Calculations on K4TaBiSb2O12 (space group I4/mmm) with PBEsol yield a theoretical band gap of 0.0 eV.